Simulation summary

Crystal & Space group & Functional & Remark & Result \\
\hline
Ca$_4$Te$_5$Y & I4/mmm, #139 & r²SCAN+rVV10 & - & elongation of the Wulff shape 1; flatness of the crystal's equilibrium form 1.05; weighted surface energy of the Wulff shape 0.472 J m-2; formation energy of a 5 nm nanoparticle -1.705 eV/atom \\
triclinic CaGe$_2$O$_5$ & - & r²SCAN+rVV10 & - & elongation of the Wulff shape 1.16; flatness of the crystal's equilibrium form 1.55; largest {hkl} Wulff area fraction 29 %; weighted surface energy of the Wulff shape 1.25 J m-2; formation energy of a 5 nm nanoparticle -2.232 eV/atom; ECS sphericity 0.887 \\
GeMnPd & P-62m, #189 & r²SCAN & - & elongation of the Wulff shape 1; flatness of the crystal's equilibrium form 1.16; weighted surface energy of the Wulff shape 1.09 J m-2; formation energy of a 5 nm nanoparticle -0.267 eV/atom; ECS sphericity 0.93 \\
Hf$_5$N$_3$Sc & C2/m, #12 & r²SCAN & - & elongation of the Wulff shape 1.02; flatness of the crystal's equilibrium form 1.033; weighted surface energy of the Wulff shape 2.11 J m-2; formation energy of a 5 nm nanoparticle -1.088 eV/atom; ECS sphericity 0.94 \\
Co$_4$Ga$_{11}$Zn & P2/m, #10 & r²SCAN+rVV10 & - & elongation of the Wulff shape 1.05; flatness of the crystal's equilibrium form 1.036; weighted surface energy of the Wulff shape 1.43 J m-2; formation energy of a 5 nm nanoparticle -0.023 eV/atom; ECS sphericity 0.94 \\
Ag$_7$Cd$_6$ & R-3m, #166 & r²SCAN+rVV10 & - & elongation of the Wulff shape 1.04; flatness of the crystal's equilibrium form 1; weighted surface energy of the Wulff shape 1.01 J m-2; formation energy of a 5 nm nanoparticle 0.144 eV/atom; ECS sphericity 0.98 \\
ordered Hf$_{0.25}$Ti$_{0.75}$N & Cmmm, #65 & r²SCAN+rVV10 & - & elongation of the Wulff shape 1.02; flatness of the crystal's equilibrium form 1; weighted surface energy of the Wulff shape 1.808 J m-2; formation energy of a 5 nm nanoparticle -1.820 eV/atom; ECS sphericity 0.81 \\
Ni13Pd2 & P-1 & r²SCAN & - & elongation of the Wulff shape 1.1; flatness of the crystal's equilibrium form 1.04; weighted surface energy of the Wulff shape 2.033 J m-2; formation energy of a 5 nm nanoparticle 0.287 eV/atom \\
perovskite CaO$_3$Tc & - & r²SCAN & - & elongation of the Wulff shape 1; flatness of the crystal's equilibrium form 1.08; weighted surface energy of the Wulff shape 1.595 J m-2; formation energy of a 5 nm nanoparticle -2.287 eV/atom; ECS sphericity 0.95 \\
Cu2PSe3 & Imm2 & r²SCAN+rVV10 & - & elongation of the Wulff shape 1.37; flatness of the crystal's equilibrium form 1.03; largest {hkl} Wulff area fraction 44 %; weighted surface energy of the Wulff shape 0.41 J m-2; formation energy of a 5 nm nanoparticle -0.073 eV/atom; ECS sphericity 0.90 \\
La$_2$Sn$_5$ & Cmmm, #65 & r²SCAN+rVV10 & - & elongation of the Wulff shape 1; flatness of the crystal's equilibrium form 1.017; largest {hkl} Wulff area fraction 43 %; weighted surface energy of the Wulff shape 0.84 J m-2; formation energy of a 5 nm nanoparticle -0.502 eV/atom; ECS sphericity 0.94 \\
antiperovskite Ca$_3$OSn & - & r²SCAN & with most of the surface rearranged & elongation of the Wulff shape 1; flatness of the crystal's equilibrium form 1; largest {hkl} Wulff area fraction 51 %; weighted surface energy of the Wulff shape 0.976 J m-2; formation energy of a 5 nm nanoparticle -1.638 eV/atom; ECS sphericity 0.96 \\
Co$_4$FeNi$_7$ & P-1, #2 & r²SCAN & - & elongation of the Wulff shape 1.01; flatness of the crystal's equilibrium form 1.02; weighted surface energy of the Wulff shape 2.32 J m-2; formation energy of a 5 nm nanoparticle 0.174 eV/atom; ECS sphericity 0.92 \\
rhombohedral LaGaO3 & R-3c & r²SCAN & - & elongation of the Wulff shape 1.02; flatness of the crystal's equilibrium form 1; largest {hkl} Wulff area fraction 42 %; weighted surface energy of the Wulff shape 1.215 J m-2; formation energy of a 5 nm nanoparticle -2.851 eV/atom; ECS sphericity 0.94 \\
Ir4BeAl3 & P4/mmm & r²SCAN & - & elongation of the Wulff shape 1.02; flatness of the crystal's equilibrium form 1; weighted surface energy of the Wulff shape 2.468 J m-2; formation energy of a 5 nm nanoparticle -0.707 eV/atom; ECS sphericity 0.92 \\
AuCaMg & Pnma, #62 & r²SCAN & - & elongation of the Wulff shape 1.04; flatness of the crystal's equilibrium form 1.04; largest {hkl} Wulff area fraction 27 %; weighted surface energy of the Wulff shape 0.792 J m-2; formation energy of a 5 nm nanoparticle -0.539 eV/atom; ECS sphericity 0.95 \\
LaPt$_8$ & I4/mmm, #139 & r²SCAN & - & elongation of the Wulff shape 1; flatness of the crystal's equilibrium form 1.05; largest {hkl} Wulff area fraction 27.1 %; weighted surface energy of the Wulff shape 1.24 J m-2; formation energy of a 5 nm nanoparticle -0.143 eV/atom; ECS sphericity 0.97 \\
ordered Hf$_{0.5}$Ti$_{0.5}$N & P4/mmm, #123 & r²SCAN & - & elongation of the Wulff shape 1.05; flatness of the crystal's equilibrium form 1; largest {hkl} Wulff area fraction 67 %; weighted surface energy of the Wulff shape 1.58 J m-2; formation energy of a 5 nm nanoparticle -1.728 eV/atom; ECS sphericity 0.81 \\
ScSnZr & P4/nmm, #129 & r²SCAN & - & elongation of the Wulff shape 1; flatness of the crystal's equilibrium form 1.645; largest {hkl} Wulff area fraction 40 %; weighted surface energy of the Wulff shape 1.17 J m-2; formation energy of a 5 nm nanoparticle -0.387 eV/atom; ECS sphericity 0.87 \\
La$_4$P$_3$S & Cmmm, #65 & r²SCAN+rVV10 & - & elongation of the Wulff shape 1.01; flatness of the crystal's equilibrium form 1.001; weighted surface energy of the Wulff shape 0.83 J m-2; formation energy of a 5 nm nanoparticle -1.823 eV/atom; ECS sphericity 0.81 \\
gamma-CMo & P-6m2, #187 & r²SCAN & - & elongation of the Wulff shape 1.15; flatness of the crystal's equilibrium form 1; largest {hkl} Wulff area fraction 31 %; weighted surface energy of the Wulff shape 3.52 J m-2; formation energy of a 5 nm nanoparticle 0.125 eV/atom; ECS sphericity 0.96 \\
UPd2Si2 & I4/mmm & r²SCAN & - & elongation of the Wulff shape 1; flatness of the crystal's equilibrium form 1.07; largest {hkl} Wulff area fraction 40.5 %; weighted surface energy of the Wulff shape 1.47 J m-2; formation energy of a 5 nm nanoparticle -0.541 eV/atom; ECS sphericity 0.94 \\
SeTi & P-6m2, #187 & r²SCAN & with most of the surface rearranged & elongation of the Wulff shape 1.45; flatness of the crystal's equilibrium form 1; largest {hkl} Wulff area fraction 69 %; weighted surface energy of the Wulff shape 1.138 J m-2; formation energy of a 5 nm nanoparticle -1.127 eV/atom; ECS sphericity 0.95 \\
As$_6$Ir$_7$Mg$_4$ & Im-3m, #229 & r²SCAN & - & elongation of the Wulff shape 1; flatness of the crystal's equilibrium form 1; weighted surface energy of the Wulff shape 1.105 J m-2; formation energy of a 5 nm nanoparticle -0.366 eV/atom; ECS sphericity 0.95 \\